Simulation summary

## Co2Mg11 (I-43m)
AM05 results
remark: doubtful
density of electronic states g(E) within roughly 0.4 eV on either side of the Fermi level: 0.542 states/eV per atom

## EuPb3 (P4/mmm), +5.4% shear strain between [110] and [001]
DFT (PBEsol) results
density of electronic states g(E) within roughly 0.4 eV on either side of the Fermi level: 1.081 states/eV per atom
largest atomic spin magnetic moment: 6.563 Bohr magnetons
energy relative to the unstrained structure: 7.439 meV atom⁻¹
shear component of the stress tensor: 1.568 GPa

## Te2MoSe9 (Cmmm)
DFT (PBE) results
density of electronic states g(E) within roughly 0.4 eV on either side of the Fermi level: 1.066 states/eV per atom

## Sr3CoFe2O6 (P4/mmm)
DFT-LDA results
density of electronic states g(E) within roughly 0.4 eV on either side of the Fermi level: 0.537 states/eV per atom
spin polarization near the Fermi level: -64.23 %
largest atomic spin magnetic moment: 2.051 Bohr magnetons

## ZrTiN2 (P2/m), +2.4% uniaxial strain along [001]
DFT-LDA results
density of electronic states g(E) within roughly 0.4 eV on either side of the Fermi level: 0.374 states/eV per atom

## ZrVP (Pnma)
DFT (PBE) results
density of electronic states g(E) within roughly 0.4 eV on either side of the Fermi level: 0.512 states/eV per atom

## TaSe2 (Pa-3)
rev-vdW-DF2 results
density of electronic states g(E) within roughly 0.4 eV on either side of the Fermi level: 0.958 states/eV per atom

## CuCr2S4 (Fd-3m), at 1.5 GPa
r2SCAN meta-GGA results
density of electronic states g(E) within roughly 0.4 eV on either side of the Fermi level: 0.344 states/eV per atom
spin polarization near the Fermi level: 68.66 %
largest atomic spin magnetic moment: 2.936 Bohr magnetons